Simulation summary

crystal, symmetry, functional, result
monoclinic MnTaO4, "C2/m, #12", r²SCAN+U, nearest neighbours (Ta–O) 1.83 Å; nearest neighbours (Mn–O) 1.84 Å
tetragonal La8GaGe5, "I-4, #82", r2SCAN meta-GGA, states at the Fermi level 0.55 per eV per atom